Computed values

[PBEsol] AlNiGe [F-43m, no. 216]: volume = 14.5 Å³/atom
[r²SCAN] C12H10Cl2CdN2O4 [P-1] (remark: doubtful: it includes the strain energy of another functional's geometry): formation enthalpy = -0.46 eV/atom
[MGGAC] MnNiZn6 [I4/mmm], at 3 GPa: DOS within ~0.4 eV of E_F = 0.322 states/eV per atom, highest spin moment of any atom = 3.431 μB
[HSE06] Pt4Fe2MoCu [P4/mmm, no. 123]: computed E_gap = 0.00 eV
[HSE06] Ge5Si2 [R3m, no. 160], at 6 GPa: computed E_g^dir = 1.405 eV
[HSE06] MgCu2Cl6 [C2/m]: computed E_gap = 2.12 eV
[r²SCAN] AlAu2 [P63/mmc, no. 194]: volumetric mass density = 14.07 g/cc, ⟨d_NN⟩ = 2.676 angstrom, length of lattice vector a = 4.514 angstrom, unit cell dimension c = 5.628 angstrom, average distance from the Au site to its first coordination shell = 2.896 angstrom
[HSE06] Zn2PbNa2S4 [C2/m, no. 12]: volume = 23.9 Å³/atom
[HSE06] CaOF [C2/m, no. 12], +1.2% biaxial strain in the (001) plane: electron effective mass = 0.96 m₀
[HSE06] InAl2Co4Mn [Pmmm, no. 47] (remark: doubtful): formation enthalpy = -0.21 eV/atom
[PBEsol] Ag2Se3 [Fdd2, no. 43]: volume = 23.9 Å³/atom
[WC] PbCuSeF [P4/nmm]: electron effective mass = 0.29 m₀
[MACE-MPA-0 (machine-learned potential)] TaW2TiC4 [C2/m, no. 12]: volume = 10.5 Å³/atom
[LDA] ordered Tl2Cd0.5Hg0.5Se2 [P2/m, no. 10] (remark: doubtful: the gap is so narrow that the bands may be crossed or inverted): computed E_g^dir = 0.688 eV
[BEEF-vdW] CoFeTi2Sb2 [R3m, no. 160]: DOS within ~0.2 eV of E_F = 0.878 states/eV per atom, spin polarization ratio near the Fermi energy = -61.25 %, highest spin moment of any atom = 1.132 μB
[r²SCAN] NbW2Mo4 [C2/m], at 16 GPa: volume = 15.2 Å³/atom